Calculated properties

Q: What does r2SCAN give for a V_Hf center in zircon-type hafnium orthosilicate (spin-polarized, total moment 0 μB at charge state 0 and 1 μB at charge state -1) (remark: one charge is never the lowest (negative U); one vibration describes it poorly; from an extrapolated curve; such values missed their lab check)?
A: The HR factor, q = 0, starting at the q = -1 geometry is 14.

Task: estimate the B3LYP-D4/C-PCM with no outer waters result for aqueous-phase [Fe(NH3)5(H2O)]3+ (octahedrally coordinated, doublet spin state).
Answer: shortest bond length from Fe to ammonia 1.979 Å, longest bond length from Fe to ammonia 2.008 Å and distance between iron and the coordinated water oxygen 1.983 angstrom

Q: What does r2SCAN+rVV10 give for single Ta atom on freestanding pristine monolayer HfS2 in the 1T phase (at the energy maximum along the penetration reaction coordinate)?
A: The distance of the atom from the monolayer mid-plane is 0.12 angstrom, the Bader charge of Ta is 1.51 e, the nearest-neighbor Ta–S distance is 2.36 angstrom, the nearest-neighbor Ta–Hf distance is 2.69 angstrom and the deformation energy of the sheet is 6.77 eV.

Task: estimate the rev-vdW-DF2 result for CHCHCCHCH adsorbed on Mo(110) (remark: this method missed its lab check).
Answer: ΔE_form (ref. CH4(g) and H2(g)) 3.24 eV

Task: estimate the r2SCAN on HSE06 geometries result for the (H_i–H_i) defect complex in ordered Hf0.5Zr0.5O2 (No. 7) (polar orthorhombic phase, Hf and Zr in alternate (001) planes, charge -1, spin 1/2, about C1 symmetry, nucleus: O with 1 H at 2.13 Å, 2 Hf at 2.13 to 2.20 Å and 2 Zr at 2.13 to 2.33 Å, 4.6 Å from the atom with the most spin) (remark: this charge is never the stable one).
Answer: quadrupolar coupling constant χ of oxygen-17 -1.07 MHz and spin-up minus spin-down electron count in the atom's Voronoi cell 0.037 electrons

Task: estimate the r2SCAN result for wurtzite-type Ga0.75Sc0.25N with indium substituted on 4.17% of the cation sites (stress-free, one Ga34Sc12In2N48 SQS, most favourable unconstrained ferroelectric reversal path identified in a cell of 48 f.u.) (remark: not checked against measurements).
Answer: barrier height for polarization switching 87.3 meV per formula unit

Q: What does rev-vdW-DF2//r2SCAN+rVV10 give for BuSH adsorbed on β-Si3N4(0001) with 6.0 NH2 and 6.0 NH per nm² (molecular adsorption, coverage 0.67 nm⁻²) (remark: not checked against measurements)?
A: The energy of adsorption, negative when adsorption is favorable is -0.46 eV.

Q: What does LAK on r2SCAN geometries give for an O atom (bonded to 1 In, 1 Ga and 1 Zn; 1.73 Å from the defect) at an O vacancy holding two H (charge +2; as one H on metal and a hydroxyl; the missing O was bonded to 2 In, 1 Ga and 1 Zn; nearest metals In at 2.0 Å, Zn at 2.1 Å, Ga at 2.3 Å, In at 2.8 Å and Zn at 3.2 Å) in InGaZnO4 with an amorphous structure (remark: such values missed their lab check; a learned potential made the glass; the sign means little, as η is near 1)?
A: The ¹⁷O C_Q is 3.69 MHz.

Q: What does scalar-relativistic MP2 give for an isolated neutral Cl–Pb atom pair (zero of energy at infinitely separated atoms, lowest electronic state obtained) (remark: not checked against measurements; less sure, as one determinant describes the pair poorly)?
A: The interatomic potential at 0.5 Å is 1992.8 eV.

Q: What does PBEsol on rescaled r2SCAN geometries (VASP) give for Si_Ge at the (111) intrinsic stacking fault in Ge (germanium) (No. 227) (defect charge of 0) (remark: not checked against measurements)?
A: The ΔE_seg (site adjacent to the fault plane, nearest position, negative = segregation favored) is 0.001 eV and the minimum segregation energy among sites near the fault, negative if attractive is -0.006 eV.

Q: What does a collision-limit estimate on ωB97M(2)//PBE0-D3(BJ) give for the gas-phase reaction Mo(C4H6)(CO)4 → Mo(CO)4 + butadiene (C4H6: butadiene) (remark: not checked against measurements)?
A: The log10 k_∞ (s⁻¹), upper bound, 200 °C is -5.7, the log10 k_∞ (s⁻¹), upper bound, 300 °C is -1.3 and the log10 k_∞ (s⁻¹), upper bound, 400 °C is 1.8.

Q: What does r2SCAN-D4/SMD//B3LYP-D4 give for the aqueous oxidation of the Si-Si bond of Si(OSiH3)2(SiH3)-SiH3 (a cluster model of silicon under its native oxide) by H2O2 (multistep oxidation in 1 M etchant with 3 extra explicit solvent waters) (remark: this method missed its lab check)?
A: The Gibbs free energy of the reactant complex relative to the separated reactants at 25 °C is 29.3 kJ mol⁻¹, the ΔG(separated reactants → intermediate adduct) at 25 °C is 59.3 kJ mol⁻¹, the G_rel of TS2 (Si–O formation + Si–Si scission + O–O scission + H transfer, 25 °C, zero at isolated reactants) is 53.9 kJ mol⁻¹ and the G(product complex) − G(separated reactants) at 25 °C is -511.4 kJ mol⁻¹.